Simulation summary

## tetragonal BiZnPd₆ (space group P4/mmm)
DFT-r2SCAN results
unit cell dimension a: 4.011 Å
unit-cell edge length c: 7.885 Å

## wurtzite MgTe (space group P63mc), As substituting for Mg, 1 in 18
DFT-r2SCAN results
unit cell dimension a: 4.584 Å
unit-cell edge length c: 7.468 Å
average distance from the dopant site to its 4 nearest neighbors: 2.941 Å
ΔV/V (per-atom volumes): 0.542 %

## Rh4Al (space group I4/m), Sn substituting for Al, 16.7% Sn
DFT-r2SCAN results
unit cell dimension a: 6.005 Å
unit-cell edge length c: 3.849 Å
average distance from the dopant site to its 12 nearest neighbors: 2.750 Å
ΔV/V (per-atom volumes): 1.417 %

## BaIr8P4 (space group P-1)
DFT-r2SCAN results
unit cell dimension a: 3.962 Å
length of lattice vector b: 7.605 Å
unit-cell edge length c: 7.607 Å